Computed values

monoclinic Ba$_2$Ti$_6$O$_{11}$N$_2$ (Cm) | r2SCAN | refractive index with the optical electric field at polar angle 82° from the z-axis and azimuthal angle 180° from the x-axis: 2.214 | refractive index with the optical electric field at polar angle 8° from the z-axis and azimuthal angle 0° from the x-axis: 2.392 | refractive index for polarisation parallel to the b-axis: 2.590